First-principles data

At the harmonic transition-state theory on RPBE//rev-vdW-DF2 level, the decomposition of adsorbed NH to H and N adatoms over hafnium/nitrogen-terminated HfN(100) (remark: the program warned about an electronic state) shows a log10 of the forward rate constant in s⁻¹ (200 °C) of -10.6, a log10 of the forward rate constant in s⁻¹ (300 °C) of -6.6, a log10 of the forward rate constant in s⁻¹ (400 °C) of -3.7 and a log10 of the backward rate constant in s⁻¹ (300 °C, per site at unit coverages) of 2.2. At the rev-vdW-DF2//r2SCAN+rVV10 level, an inhibitor layer of butanoic acid (bound by nPrCOOH → C4H7O2* + ½ H2) on clean (0001) surface of ruthenium (1.57 nm² cell) (remark: r2SCAN+rVV10 missed its lab check on layers' densities and losses) shows a saturation coverage (until sites run out or further molecules gain over 1.3 eV less than the first) of 6.3 molecules per nm². At the ωB97M-V//r2SCAN+rVV10 level, the reaction SnH4(g) + H* → SnH3* + H2(g) (exchange with a surface group; the molecule's Sn atom gives one of its own H atoms to the leaving group, and takes the surface's) at a surface Si atom on hydrogen-passivated silicon (110) surface (1.25 nm² cell) (remark: not checked against measurements) shows an activation barrier (from the adsorbed state) of 2.22 eV, a transition-state energy (relative to the separated reactants) of 1.99 eV, a reverse barrier (from the adsorbed products) of 2.44 eV and an overall barrier (largest rise from any state to a later one, desorption included) of 2.22 eV. At the r2SCAN with half a core hole level, an O atom (neighbours Zn at 1.96 Å (which has 4 O), In at 2.18 Å (6 O), In at 2.19 Å (6 O), In at 2.20 Å (6 O)) in amorphous In-Ga-Zn-O (In:Ga:Zn = 5:1:3) (defect-free, quenched sample 1, 1 eV broadening, energy scale calibrated to ZnO's measured peak) (remark: such values missed their lab check; a learned potential made the glass) shows an onset of the O K-edge absorption (where the cross-section reaches 0.25 Mb) of 531.44 eV, a centroid of the O K-edge absorption (over 528 to 548 eV) of 538.76 eV, a peak energy of the O K-edge absorption (1st of 4 peaks) of 533.5 eV, a peak energy of the O K-edge absorption (2nd of 4 peaks) of 535.4 eV, a peak energy of the O K-edge absorption (3rd of 4 peaks) of 537.8 eV and a peak energy of the O K-edge absorption (4th of 4 peaks) of 541.3 eV. According to B2GP-PLYP-D3(BJ)//ωB97X-D3(BJ), the gas-phase dissociative ionization e⁻ + Te(CF3) → Te⁺ + CF3 + 2 e⁻ (remark: not checked against measurements) has a thermochemical threshold energy at 0 K of 10.96 eV. According to HSE06, a silicon dangling bond backed by one atom each of germanium, oxygen and silicon with added hydrogen close to where HfO₂/SiO₂ meets Si₀.₅Ge₀.₅(001) strained to silicon (0.6 Å into the Si0.5Ge0.5 from interface 1, the upper (001) face of Si0.5Ge0.5 against SiO2) (remark: one site in one model; shallow levels aren't counted; a lower structure may be missing) has a stable charge across the gap of Si0.5Ge0.5 of 0.00 e. According to r2SCAN ΔSCF on r2SCAN+rVV10 geometries, a C atom (bonded to 3 H and N; one of 2 alike) of intact adsorbed HNMe2 on clean MgO(100) slab (coverage 0.71 per nm²) (remark: not checked against measurements) has a core-level C 1s binding-energy shift (relative to C bonded to 3 H and N in gaseous HNMe2) of -0.50 eV, an initial-state part of the C 1s shift (relative to C bonded to 3 H and N in gaseous HNMe2) of 0.57 eV and a final-state (screening) part of the C 1s shift (relative to C bonded to 3 H and N in gaseous HNMe2) of -1.07 eV. At the r2SCAN+rVV10 level, the reaction Al(CH3)3(g) → Al(CH3)2* + CH3* (dissociative adsorption; Al(CH3)2 goes to the As atom and CH3 to the Al atom) at two bonded surface atoms (bare Al and bare As) on AlAs(110) clean surface (1.36 nm² cell) shows a Al-As distance at the transition state (a bond that the reaction forms) of 2.42 Å, a C-Al distance at the transition state (a bond that the reaction forms) of 1.99 Å, a Al-C distance at the transition state (a bond that the reaction breaks) of 2.88 Å and a lower bound on the transition state's imaginary frequency of 33 cm-1. According to transition-state theory on HSE06-D3(BJ)//r2SCAN+rVV10, tetrakis(ethylmethylamido)hafnium adsorbed on dried amorphous SiO2, with strained, exposed Si and 1.4 free OH per nm² (1.45 nm² cell, gas at 10 Pa) (remark: not checked against measurements; one patch of a glass that a learned potential made; the slab has a lower form) has a log10 of the equilibrium fractional coverage by the intact molecule, ignoring reactions (250 °C) of 0.0. At the PBEsol level, the Ruddlesden-Popper phase Ca₃Zr₂O₇ (stress-free, space group Cmc21, the ideal Ruddlesden-Popper cell's axes a ≤ b) (remark: not checked against measurements) shows a mean bond angle at the anions that join octahedra of 145.6 degrees and a largest deviation of a cell angle from 90° of 1.7 degrees. According to r2SCAN on r2SCAN+rVV10 geometries, an O atom (bonded to C and Si) of intact adsorbed Si(nPr)(OMe)3 on pristine copper (111) substrate (coverage 0.67 per nm²) has a Bader charge of O (ground state) of -1.39 e, a Bader charge of O (with the core hole, counting its charge) of -0.79 e and an adsorbate's gain of Bader electrons with the core hole (which overstates the charge transfer) of 0.29. According to HSE06 on r2SCAN geometries, a Ga atom (bonded to 4 O at 1.83 to 1.86 Å) in amorphous InGaZnO4 (cooled at 270 K/ps) (defect-free, quenched sample 1) (remark: such values missed their lab check; a learned potential made the glass) has a quadrupole coupling C_Q of ⁷¹Ga of 16.3 MHz. At the HSE06 on r2SCAN+rVV10 geometries level, HfO₂ doped with 6.25% W (cation-site basis) in the polar orthorhombic Pca2_1 phase, with 3.12% cation vacancies (cation-site basis) as charge compensation (stress-free, one quasi-random Hf29W2O64 cell) (remark: not checked against measurements) shows a calculated band gap (counting any defect levels) of 3.83 eV. At the DD-r2SCAN level, a complex of carbon substituting for nitrogen and the hydrogen interstitial in β-Si₃N₄ (in its lowest form at each charge) (remark: the pair may not be bound; not checked against measurements) shows a relaxation volume (charge +2, Fermi level at the valence band top) of 4.1 Å³, a relaxation volume (charge +2, Fermi level at the conduction band bottom) of 8.6 Å³, a slope of the formation energy with tensile biaxial strain in the (001) plane (charge +2, Fermi level at the valence band top) of -334 meV/% and a slope of the formation energy with tensile strain under uniaxial stress along [100] (charge +2, Fermi level at the valence band top) of -96 meV/%. According to ωB97M-V/SMD//B3LYP-D4, the aqueous cleavage of the Si-O bond of Si(OCH3)2(CH2OC(O)(C(CH3)(=CH2)))-OCH3 by OH⁻ (3 further explicit waters, etchant at 1 mol/L, associative path) (remark: this method missed its lab check) has a Gibbs energy of the reactant complex relative to the separated reactants (25 °C) of 29.8 kJ/mol, a Gibbs energy of the first transition state relative to the separated reactants (Si-O forms, 25 °C) of 54.2 kJ/mol, a Gibbs energy of the intermediate relative to the separated reactants (adduct, 25 °C) of 4.4 kJ/mol, a Gibbs energy of the second transition state relative to the separated reactants (Si-O breaks and 2 H transfers, 25 °C) of 36.0 kJ/mol and a Gibbs energy of the product complex relative to the separated reactants (25 °C) of -22.6 kJ/mol. At the ωB97M-V//ωB97X-D3(BJ) level, the gas-phase dissociation IrCp(CO)(NCMe)⁻ (in loosely held pieces) → IrCp(CO)⁻ + MeCN (NCMe: acetonitrile) (remark: not checked against measurements) shows a dissociation energy at 0 K of 0.55 eV. According to PBEsol on r2SCAN+rVV10 geometries, an unsupported (011) thin film of polar orthorhombic HfO₂ (space group Pmn21) with a thickness of 5 metal-atom layers (indexed on a 3.4 × 5.1 × 3.8 Å cell, in-plane lattice relaxed, with areas as cut, bare, faces named by its polarization as cut) (remark: not checked against measurements; the film left that phase as it relaxed, and what it became depends on the search) has an excess energy per surface area (mean of both faces, relative to the crystal) of 0.724 J/m², an energy relative to the bulk monoclinic (P21/c) phase of 311.4 meV per cation and a vacuum level at the polarization's positive face minus that at its negative face of 0.00 eV. According to PBEsol, Zn-Zr co-doped wurtzite Al₀.₇₅Sc₀.₂₅N with 4.17% Zn and 4.17% Zr on the cation sites (stress-free, one quasi-random Al32Sc12Zr2Zn2N48 cell) (remark: not checked against measurements) has a lattice constant a of 3.256 Å and a lattice constant c of 5.000 Å. According to r2SCAN on r2SCAN+rVV10 geometries, reacted GeH4 (split into GeH3 (on Mo) and H (on Mo)) on Mo(110), with half a layer of O in threefold hollows (2×1) (coverage 0.89 per nm²) (remark: other products may be lower) has a work function with the adsorbate of 5.00 eV. At the rev-vdW-DF2 level, Ta_Mo in free-standing monolayer 2H-MoSe₂ (remark: such values missed their lab check) shows a transition level above valence band (0/-1) of 0.43 eV, a transition level below conduction band (0/-1) of 1.07 eV and a transition level relative to the vacuum level (0/-1) of -5.11 eV. According to RPBE + transition-state theory with r2SCAN vibrations, Ni₂Al₃ (P3̄m1) (stoichiometric crystal) (remark: the same calculation in r2SCAN missed its lab check on diffusion in compounds; leaves out a mechanism that could be faster; a lower path may exist) has a Arrhenius activation energy at 300 °C of the net-transport (not tracer) diffusivity of Ni (in the basal plane) of 2.84 eV, a log10 of the net-transport (not tracer) diffusivity of Ni in cm²/s at 100 °C (in the basal plane) of -38.6, a log10 of the net-transport (not tracer) diffusivity of Ni in cm²/s at 300 °C (in the basal plane) of -25.2 and a log10 of the net-transport (not tracer) diffusivity of Ni in cm²/s at 400 °C (in the basal plane) of -21.5. At the HSE06 level, an O atom (bonded to 1 H at 0.97 Å and 2 Hf at 2.18 to 2.25 Å; bonded to the added H; 1.2 Å into the amorphous HfO2 from the interface) at an O vacancy with added H (charge +3; 0.3 Å into the amorphous HfO2 from the interface) in a stack of a-HfO₂ on a-In₃GaZn₂O₈ (remark: one small model of the interface; includes a wider rearrangement of the stack; atoms move off their sites; the passivant doesn't stay bonded at the defect) shows an intrinsic-atomic-orbital (IAO) charge of O (ground state) of -0.83 e. At the HSE06 on r2SCAN geometries level, a Ga atom (bonded to 4 O; 3.53 Å from the defect) at interstitial H (charge -1; as a hydroxyl; nearest metals Zn at 2.6 Å, Zn at 2.6 Å, Ga at 2.6 Å, Ga at 2.6 Å and In at 2.9 Å) in amorphous In-Ga-Zn-O (In:Ga:Zn = 1:1:2) (remark: such values missed their lab check; a learned potential made the glass; metals trap two of the electrons, and in HSE06 such forms are almost never as stable as charge +1; includes a lasting rearrangement of the glass) shows a quadrupole coupling C_Q of ⁷¹Ga of -7.2 MHz. According to r2SCAN ΔSCF, a Ga atom (neighbours O at 1.81, 1.83 and 1.88 Å; H at 1.56 Å; nearest metal Ga at 3.02 Å; 1.56 Å from the defect) at an O vacancy holding one H (charge +1; as H on metal; the missing O was bonded to 2 Ga and 1 Zn; nearest metals Ga at 1.7 Å, Zn at 1.9 Å, Ga at 2.1 Å, Ga at 2.9 Å and In at 3.5 Å) in amorphous In-Ga-Zn-O (In:Ga:Zn = 1:3:2) (remark: not checked against measurements; a learned potential made the glass; without the cell's charged background, about 0.2 eV higher per unit of positive charge) has a core-level Ga 2p binding-energy shift (relative to its element's mean in the defect-free film) of -0.01 eV. At the r2SCAN level, the 30-degree Shockley partial in SiC (F4̄3m) (Burgers vector 1/6⟨112⟩, line along ⟨110⟩, glide plane (111), core structure: shuffle set, without the glide set's core column, dipole array with cores 14 Å apart) (remark: the same calculation in HSE06 missed its lab check; the cell has little or no gap, so it may not be converged; bands overlap or are partly filled) shows a highest filled level above the bulk valence band (over both cores, with a bulk gap of 1.72 eV) of 1.00 eV and a lowest empty level above the bulk valence band (over both cores, with a bulk gap of 1.72 eV) of 1.34 eV. According to B2GP-PLYP-D3(BJ)//ωB97X-D3(BJ), the gas-phase dissociative ionization e⁻ + ZrCl2(NEt2) → ZrCl2 + NEt2⁺ (rearranged) + 2 e⁻ (remark: not checked against measurements) has a thermochemical threshold energy at 0 K of 9.30 eV. According to harmonic transition-state theory on RPBE//rev-vdW-DF2, the reaction Sc(C2H5)Br2* → ScBr2* + C2H5* on Al/Sc-terminated Al3Sc(111) has a log10 of the forward rate constant in s⁻¹ (200 °C) of 6.7, a log10 of the forward rate constant in s⁻¹ (300 °C) of 7.7, a log10 of the forward rate constant in s⁻¹ (400 °C) of 8.5 and a log10 of the backward rate constant in s⁻¹ (300 °C, per site at unit coverages) of 9.4. According to binary-encounter-Bethe (BEB) theory on Hartree-Fock orbitals with an ωB97M-V threshold, gaseous SnH3(OMe) (name: trihydrido(methoxo)tin) (remark: not checked against measurements) has a peak total electron-impact ionization cross section of 9.24 Å² and an electron energy at the peak of the ionization cross section of 72 eV. According to B2GP-PLYP-D3(BJ)//ωB97X-D3(BJ), the gas-phase dissociative electron attachment e⁻ + ZnCl(StBu) → ZnCl⁻ + StBu (remark: not checked against measurements) has a thermochemical threshold energy at 0 K of 1.28 eV. According to r2SCAN, an O atom (bonded to 3 Ga at 1.89 to 1.91 Å) (the lower in coupling of 2 such) in amorphous In-Ga oxide (In:Ga = 1:5) (defect-free, quenched sample 1) (remark: such values missed their lab check; a learned potential made the glass) has a quadrupole coupling C_Q of ¹⁷O of 4.49 MHz and a field-gradient asymmetry η of 0.61. At the r2SCAN+rVV10 level, In-doped layered hexagonal ZnO with charge-compensating cation vacancies (In on 4.17%, vacancies on 2.08% of cation sites), layers held flat (stress-free, one quasi-random Zn45In2O48 cell) (remark: not checked against measurements) shows a lattice constant a of 3.427 Å and a lattice constant c of 4.454 Å. According to harmonic transition-state theory on optB88-vdW//rev-vdW-DF2, the reaction Al(CH3CH(CH2)CH3)3F* → Al(CH3CH(CH2)CH3)3* + F* on Al-terminated Al3Ta(110) (remark: the same calculation in rev-vdW-DF2 missed its lab check on barriers) has a log10 of the forward rate constant in s⁻¹ (200 °C) of 2.7, a log10 of the forward rate constant in s⁻¹ (300 °C) of 4.6, a log10 of the forward rate constant in s⁻¹ (400 °C) of 6.0 and a log10 of the backward rate constant in s⁻¹ (300 °C, per site at unit coverages) of 11.3.